When a surface Ru atom (bonded to 9 Ru, and to C and Hf of the adsorbate; 0.1 Å above the adsorbate-free surface's top heavy atom; one of 2 alike) beside intact adsorbed HfCp2Me2 on bare Ru(0001) (coverage 0.99 per nm²) is calculated with r²SCAN ΔSCF on r²SCAN+rVV10 geometries (remark: its lab check passed, but had no case like this; partly dissociated, with a bond stretched by over 18%), the BE(Ru 3d5/2) relative to the Fermi edge with single-line experimental calibration is 279.70 eV, the Ru 3d5/2 BE shift from the substrate signal is -0.30 eV, the ΔBE_initial(Ru 3d5/2) vs. substrate peak is -0.37 eV and the relaxation contribution to the Ru 3d5/2 chemical shift with respect to the substrate peak is 0.07 eV.
When a Ru atom (bonded to 7 C, and to 3 Mo of the surface) of intact adsorbed (2,4-dimethylpentadienyl)(ethylcyclopentadienyl)ruthenium on bare Mo(110) slab (0.89 nm⁻² coverage) is calculated with RPBE ΔSCF on r²SCAN+rVV10 geometries (remark: its lab check passed, but had no case like this; partly dissociated, with a bond stretched by over 18%; its calibration, in a metal, may not carry over; less sure for a transition metal in a compound), the BE(Ru 3d5/2) relative to the Fermi edge with single-line experimental calibration is 279.89 eV.